compound  symmetry  system  theory  remark  lowest plasmon energy for the electric field along the most conductive direction or averaged over directions [eV]
NbSTa  P4/nmm  -  r2SCAN, for the best-conducting or the mean polarisation  -  22.14
YCr2Si2C  P4/mmm  -  r2SCAN, for the best-conducting or the mean polarisation  -  18.54
Co₂HfSi₂  I4/mmm  -  r2SCAN, for the best-conducting or the mean polarisation  above a zero of ε1 at 1.97 eV that is too damped to count  20.20
CaCdLi  Imm2  wavelength: 633, thickness: 10  PBEsol, for the best-conducting or the mean polarisation  -  8.20
Ga₂LiMg₂  P4/mbm  -  r2SCAN, for the best-conducting or the mean polarisation  -  12.39
NiZnGe  F-43m  -  r2SCAN, for the best-conducting or the mean polarisation  above a zero of ε1 at 2.38 eV that is too damped to count  16.42
Pd₂SbTe  P6̄m2  -  r2SCAN, for the best-conducting or the mean polarisation  -  16.89
thallium antimonide  Fm3̄m  wavelength: 633, thickness: 10  PBEsol, for the best-conducting or the mean polarisation  -  12.55
AlHgMg₅Tl₃  P4mm  wavelength: 800, thickness: 10  PBE, for the best-conducting or the mean polarisation  -  10.49
Hg₃Mg₅Sb  P6₃/mcm  wavelength: 300, thickness: 10  PBEsol, for the best-conducting or the mean polarisation  -  11.49
Li8Hg  P-31m  -  r2SCAN, for the best-conducting or the mean polarisation  -  8.39
BaAu2  P6/mmm  -  r2SCAN, for the best-conducting or the mean polarisation  -  7.20